DFT results

Q: What does rVV10 give for InB2N2P (space group Cm, #8)?
A: The volume is 14.8 Å³ per atom.